Simulation summary

We ran DFT (r2SCAN) on SrGa2 (P6/mmm) and found that its resistivity at 300 K is 28 μΩ cm.

When Sm2SiO4Te (Pbcm) is calculated with DFT (r2SCAN), the rms displacement along one axis at 298 K (Sm) is 0.076 Å, the rms displacement along one axis at 298 K (Si) is 0.063 Å, the rms displacement along one axis at 298 K (O) is 0.079 Å and the rms displacement along one axis at 298 K (Te) is 0.084 Å.

When SnBa3Sb2O9 (P-3m1) is calculated with DFT (r2SCAN), the volume is 15 Å³ per atom.

We ran r2SCAN + spin-orbit coupling on electrons in Ga7AlP8 (F-43m) and found that its Seebeck coefficient at 300 K (doping 1e+18 per cm³) is -522 μV/K, its Seebeck coefficient at 300 K (doping 1e+19 per cm³) is -325 μV/K, its Seebeck coefficient at 300 K (doping 1e+20 per cm³) is -141 μV/K and its Seebeck coefficient at 300 K (doping 1e+21 per cm³) is -49 μV/K.

We ran r2SCAN+U+rVV10 and HSE06 on CH2CoO3 (R-3) and found that its electronic permittivity is 2.53, its ionic permittivity is 1.73, its refractive index is 1.59, its birefringence is 0.037, its reflectance below the gap is 0.052 and its electronic polarisability is 5.99 Å³ per formula unit.

When CB electrons in palladium diphosphide (C2/c) is calculated with r2SCAN + spin-orbit coupling (remark: The undoped crystal's own electrons and holes change the coefficient by 10 μV/K or more up to 10¹⁸ per cm³ at 600 K and up to 10¹⁹ at 900 K, and the second set's often at heavier doping and lower temperature too. Those values hang on the gap, and on giving electrons and holes the same relaxation time. r2SCAN usually makes a gap too narrow. HSE06 gives these bands a gap of 0.99 eV), the Seebeck coefficient at 600 K (doping 1e+18 per cm³) is -457 μV/K, the Seebeck coefficient at 600 K (doping 1e+19 per cm³) is -374 μV/K, the Seebeck coefficient at 600 K (doping 1e+20 per cm³) is -207 μV/K and the Seebeck coefficient at 600 K (doping 1e+21 per cm³) is -82 μV/K.

When scheelite-type samarium arsenate (absolute temperature 300 K) is calculated with DFT (r2SCAN), the lattice thermal conductivity (a) is 9.9 W/(m K), the lattice thermal conductivity (b) is 9.9 W/(m K) and the lattice thermal conductivity (c) is 7.1 W/(m K).

We ran r2SCAN + spin-orbit coupling on CB electrons in SrTeS2 (C2/c) (remark: The undoped crystal's own electrons and holes change the coefficient by 10 μV/K or more up to 10¹⁸ per cm³ at 900 K, and the second set's often at heavier doping and lower temperature too. Those values hang on the gap, and on giving electrons and holes the same relaxation time. r2SCAN usually makes a gap too narrow. HSE06 gives these bands a gap of 1.45 eV) and found that its Seebeck coefficient at 900 K (doping 1e+18 per cm³) is -485 μV/K, its Seebeck coefficient at 900 K (doping 1e+19 per cm³) is -443 μV/K, its Seebeck coefficient at 900 K (doping 1e+20 per cm³) is -264 μV/K and its Seebeck coefficient at 900 K (doping 1e+21 per cm³) is -130 μV/K.